Calculated properties

harmonic transition-state theory on RPBE//rev-vdW-DF2 run on reaction Sc(cyclo[CCHCHCHCH])(Me-amd)(Cp)* → Sc(Me-amd)(Cp)* + cyclo[CCHCHCHCH]* on Al/Sc-terminated Al3Sc(111), Me-amd: N,N'-dimethylacetamidinate (remark: an adsorbate's ring lies on the surface, and has nearly left its metal) finished: log₁₀ of the forward rate constant k_f (s⁻¹) at 200 °C = 7.1, log₁₀ of the forward rate constant k_f (s⁻¹) at 300 °C = 8.0, log₁₀ of the forward rate constant k_f (s⁻¹) at 400 °C = 8.6
HSE06 on r2SCAN geometries run on In-Zn-O in the amorphous phase (In:Zn at. ratio 1:2), O atom (bonded to 2 In and 2 Zn; 3.36 Å from the defect) (the lower in coupling of 2 such) at an O vacancy (charge +2; the missing O was bonded to 2 In and 2 Zn; nearest metals Zn at 2.3 Å, Zn at 2.3 Å, In at 2.7 Å, In at 3.0 Å and Zn at 3.0 Å) (remark: such values missed their lab check; a learned potential made the glass; the sign means little, as η is near 1) finished: ¹⁷O quadrupole coupling constant (C_Q) = -0.96 MHz
ωB97X-D3(BJ) run on transition state of the gas-phase abstraction Ru(cymene)(chd) + CH3 → Ru(cyclo[CH2CHCHCHCHCH])(cymene) + CH4, doublet path; chd: 1,3-cyclohexadiene, cymene: p-cymene finished: imaginary frequency ν‡ (absolute value) = 1554 cm⁻¹, q_Hirshfeld (first reactant fragment) = 0.05 e, spin density summed over the first reactant's atoms = 0.46
HISS run on regular silicon-silicon bond near the interface of SiO2 with (001) silicon (structural model 3), 1.6 Å into the Si from interface 1, total charge 0, reaction: Si-Si + H2S → Si-SH + H-Si (remark: one path at one site in one model; an end point may not be fully relaxed; more than one step, with one saddle converged; the products have a lower arrangement; not checked against measurements) finished: back-reaction barrier, E_b,rev = 1.14 eV
RPBE//rev-vdW-DF2 run on surface step RuCl4* + AlCl2* → AlCl3* + RuCl3* on the Al/Ru-terminated (110) face of RuAl (remark: this method puts whole depositions too far uphill) finished: reaction energy at infinite separation of the adsorbed species = 0.42 eV
r²SCAN run on cobalt aluminide in Pm-3m, [100] tensile deformation with full transverse and shear relaxation (remark: run without spin, though a magnetic state lies lower at the highest stress; past the first instability in r2SCAN) finished: ΔV/V_0 at 27.5% tensile strain = 8.8 %, ΔV/V_0 at 30% tensile strain = 9.7 %, ΔV/V_0 at 32.5% tensile strain = 10.7 %, ΔV/V_0 at 35% tensile strain = 11.9 %, ΔV/V_0 at 37.5% tensile strain = 13.1 %, ΔV/V_0 at 40% tensile strain = 14.4 %
r²SCAN run on molybdenum in Im-3m, B at an interstitial site (B_{i}), 108 atoms in the defect-free supercell finished: maximum principal value of the elastic dipole P_ij = 28.1 eV
PBEsol on r2SCAN geometries run on interstitial Mo in amorphous ZrSiO4, defect charge +4, E_F at mid-gap, mean over cells (lowest-energy site in each) (remark: not checked against measurements; a learned potential made the glass) finished: solution energy with respect to elemental bulk Mo = 1.75 eV, dissolution energy with respect to a free Mo atom = -5.37 eV